Computed values

FrK2NbO4 in I-42m, (100) surface, 9.7 Å film; DFT-r2SCAN; ionization energy 5.59 eV
(010) CdZn2S3 surface in Cc, no. 9, 17.6 Å film; DFT-PBEsol; ionization energy 5.96 eV
VTe2H in R3m, sheet, 2 layers; DFT (LDA); ionization energy 5.11 eV
(110) Rb2KOCl surface in Cmcm, no. 63, 11.8 Å film; optPBE-vdW; ionization energy 2.40 eV
AuAlClBr3, point defect I_{Br} (site 2 of 3) in a sheet, 1 in 18; DFT (LDA) (remark: doubtful); ionization energy 6.89 eV
(11-20) SrSbAsO6 surface in P312, no. 149, 7.7 Å film; HSEsol; ionization energy 8.30 eV
SrFeO2Cl in C2/m, (110) surface, 10.8 Å film; DFT-HSE06 (remark: not the ground state); ionization energy 5.70 eV
(10-10) AcOH surface in R-3m, no. 166, 3.6 Å film; DFT-r2SCAN; ionization energy 4.98 eV
(010) Ba2SrSn2Sb4 surface in C2/m, no. 12, 5.3 Å film; r²SCAN+rVV10; ionization energy 3.35 eV
(100) SrSnS2 surface in P21/m, no. 11, 12.6 Å film; DFT-HSE06; ionization energy 4.97 eV
(100) Ag2SnTe3 surface in Cmc21, no. 36, 20.2 Å film; DFT-HSE06; ionization energy 5.25 eV
(010) InGaSe3 surface in Cc, no. 9, 6.0 Å film; DFT-r2SCAN; ionization energy 6.09 eV
(100) CaMgGe surface in Pnma, no. 62, 7.4 Å film; DFT-HSE06; ionization energy 2.14 eV
Te2Se in P63mc, no. 186, 2D form, 1 layer; rVV10 (remark: doubtful); ionization energy 5.88 eV
(010) Ga4NP2As surface in Cm, no. 8, 5.6 Å film; DFT-r2SCAN; ionization energy 5.50 eV
(100) Y2VAsO8 surface in I-4m2, no. 119, 3.5 Å film; DFT-HSE06; ionization energy 8.23 eV